crystal  space group  case  functional  electron affinity [eV]  measured
tetragonal In3AgP2Te2  P-4m2, #115  (0 0 1) slab, terminated by half a layer of Ag, with Te beneath, from the bulk band edges  HSE06  4.28  -
monoclinic AlCuSeS  Cc, #9  (1 1 0) slab, Se-terminated, with Al beneath, from the bulk band edges  HSE06  3.52  -
Mg3PdO2(BO3)2  C2/m  (100) surface, ending in O over Mg, O and B, from the bulk band edges  r²SCAN  4.89  -
triclinic MoZnO4  P-1, #2  (0 0 1) slab, terminated by 3 O, with Zn beneath, from the bulk band edges  HSE06  3.77  -
olivine-type Ca2GeS4  -  (0 1 0) slab, terminated by half a layer of Ca, with S beneath, from the bulk band edges  HSE06  2.18  -
monoclinic RhSr2SbO6  P2_1/c, #14  (0 0 1) slab, Sr2O2-terminated, with 2 O beneath, from the bulk band edges  r²SCAN  1.90  -
delafossite CuLaO2  R-3m, #166  (01-12) slab, O-terminated, with LaCu beneath, from the bulk band edges  HSE06  1.44  -
Ba6Y2W3O18  R-3m  (0001) surface, ending in Ba over 3 O, from the bulk band edges  HSE06  1.64  -
tetragonal ZnCd2MgSe4  I-4, #82  (1 0 2) slab, MgCd2ZnSe3-terminated, with Se beneath, from the bulk band edges  r²SCAN+rVV10  4.44  -
Ba(PF6)F  P-1  (010) surface, ending in F over F and Ba, from the bulk band edges  r²SCAN  0.85  -
monoclinic Ni3Mo2O11Te  C2/m, #12  (1 1 -1) slab, O-terminated, with O and O beneath, from the bulk band edges  HSE06  4.17  -
CuAu-ordered InCuS2  P-4m2, #115  (1 1 2) slab, S-terminated, with CuIn beneath, from the bulk band edges  r²SCAN  4.83  InCuS2 (chalcopyrite, I-42d): electron affinity 4.04 eV
hexagonal Al5C3N  P6_3mc, #186  (11-20) slab, Al5C3N-terminated, with Al5C3N beneath, from the bulk band edges  HSE06  3.07  -
orthorhombic MoGd3O7  P2_12_12_1, #19  (0 1 1) slab, terminated by half a layer of O, with O, O, 2 O, 2 O, 3 Gd, 2 Mo, 3 Gd, 2 O, 2 O, O, O, 2 O and 2 O beneath, from the bulk band edges  HSE06  3.16  -
rhombohedral IrSrBa3O6  R-3c, #167  (02-21) slab, O-terminated, with BaSrO (out of BaSrO2) and O beneath, from the bulk band edges  r²SCAN  2.28  -
hexagonal perovskite Ta4Ba5O15  -  (01-11) slab, BaO2-terminated, with O beneath, from the bulk band edges  r²SCAN  2.37  -